Calculated properties

* PbSnTe2 (space group R-3m): HSE06 with spin-orbit coupling HSE06 direct–fundamental gap difference including SOC 0.00 eV, decrease in the HSE06 bandgap on including SOC 0.60 eV, energy gap E_g from HSE06 neglecting spin-orbit interaction 0.66 eV
* K7P3 (space group R-3m): HSE06 with spin-orbit coupling HSE06 direct–fundamental gap difference including SOC 0.00 eV, decrease in the HSE06 bandgap on including SOC 0.02 eV
* ThTe2 (space group Pnma): HSE06 with spin-orbit coupling HSE06 direct–fundamental gap difference including SOC 0.00 eV, decrease in the HSE06 bandgap on including SOC 0.31 eV
* As4CuGeInSn (space group Pc): HSE06 with spin-orbit coupling HSE06 direct–fundamental gap difference including SOC 0.00 eV, decrease in the HSE06 bandgap on including SOC 0.08 eV
* Ba2Bi3Cs3Sr (space group Amm2): HSE06 with spin-orbit coupling HSE06 direct–fundamental gap difference including SOC 0.00 eV, decrease in the HSE06 bandgap on including SOC 0.24 eV
* As4CuGaGeSn (space group I-4): HSE06 with spin-orbit coupling HSE06 direct–fundamental gap difference including SOC 0.00 eV, decrease in the HSE06 bandgap on including SOC 0.10 eV
* FrMoO3F (space group P4bm): HSE06 with spin-orbit coupling HSE06 direct–fundamental gap difference including SOC 0.00 eV, decrease in the HSE06 bandgap on including SOC 0.00 eV
* KPPb (space group P63mc): HSE06 with spin-orbit coupling HSE06 direct–fundamental gap difference including SOC 0.06 eV, decrease in the HSE06 bandgap on including SOC 0.15 eV